Computed values

r2SCAN+rVV10 predicts that Pca2₁ ZrO2 with 6.25% La on cation sites, compensated by vacancies on 1.56% of O sites ((111) epitaxial film, biaxial strain of 0%, alloy modelled by one Zr30La2O63 SQS, spatially uniform switching where the spacer layers turn polar and the polar layers turn into spacers) (remark: this method missed its lab check; real films switch at far lower fields) has an intrinsic coercive field for forward switching, from the steepest slope of the energy path of 8.4 MV/cm and an intrinsic coercive field from the maximum slope of the switching path, backward of 2.4 MV/cm.
DFT-r2SCAN predicts that an O atom (bonded to 1 In, 1 Ga and 1 Zn; 3.22 Å from the defect) at an O vacancy (charge 0; the missing O was bonded to 2 In and 1 Ga; nearest metals In at 1.3 Å, In at 1.8 Å, Ga at 2.9 Å, Zn at 3.3 Å and Zn at 3.5 Å) in amorphous In-Ga-Zn-O (In:Ga:Zn = 1:3:2) (remark: such values missed their lab check; a learned potential made the glass) has a C_Q(¹⁷O) of 4.54 MHz and a η (EFG) of 0.75.
ωB97M-V/SMD//B3LYP-D4 predicts that H3O⁺-promoted hydrolysis of the Si–H bond of Si(OH)3-H in aqueous acid (3 added explicit waters, c(etchant) = 1 mol/L, along the associative path) (remark: this method missed its lab check; the change with temperature is unreliable; probably too high, as the hydronium must stay beside the bond) has a Gibbs free energy of activation ΔG‡ at 80 °C for the greatest climb from the reactants or any previously reached minimum of 131.5 kJ mol⁻¹, a log₁₀(k_TST/s⁻¹) per bond (80 °C, [etchant] = 1 M) of -6.6, a Gibbs free energy of activation ΔG‡ at 160 °C for the greatest climb from the reactants or any previously reached minimum of 146.8 kJ mol⁻¹ and a log₁₀(k_TST/s⁻¹) per bond (160 °C, [etchant] = 1 M) of -4.7.
DFT-r2SCAN predicts that an O atom (bonded to 1 In and 3 Zn at 1.89 to 2.27 Å) in amorphous In-Ga-Zn-O (In:Ga:Zn = 2:1:3) (sample 3, generated by quenching, no defect introduced) (remark: such values missed their lab check; a learned potential made the glass) has a C_Q(¹⁷O) of 1.91 MHz and a η (EFG) of 0.66.